## L21 LaAg2In
r2SCAN results
magnetic moment: 0.0 Bohr magnetons per atom